CaGa2P2O7 (R32) was studied in LMBJ (remark: doubtful), where its hole conductivity effective mass (directional harmonic mean) equals 2.829 m_0.

Within HSE, a Fe_{Rh}^0 center in Nb6FeRh (Pm-3) (32-atom cell, from the pure elements) (remark: doubtful: it includes the strain energy of another functional's geometry) is found to have a formation enthalpy of 3.0 eV.

Within GGA-PBEsol, a Si_{Ge} center (9-fold site) in Ca5Ge3H (Fmmm) (1 in 12) is found to have a substitution energy of 0.4 eV.

The (100) facet of MgSbSe2I (C2/m) (19.8 Å film) was studied in rSCAN, where its EA equals 4.6 eV.

HfTiNbSi6 (Imm2) was studied in GGA-PBEsol, where its formation energy per atom equals -0.5 eV atom⁻¹.

A 2D slab of Mo2S2SeTe (Cm) (2 layers) was studied in HSE06+D3, where its mean nearest-neighbor separation equals 2.452 angstrom, its distance between the outermost atomic planes equals 10.32 angstrom and its mean interlayer spacing ⟨d⟩ equals 6.734 angstrom.

Within GGA-PBEsol, an As_{C} center (site 6 of 6) in GeSi3C3Sn (P1) (1 in 12) is found to have a DOS near E_F (about ±0.4 eV) of 0.188 states/eV per atom.

Within TM, a neutral Ir vacancy (site 1 of 5) in Hf3TiIr12 (P4/mmm) (32-atom cell) is found to have a DOS near E_F (about ±0.4 eV) of 0.775 states/eV per atom.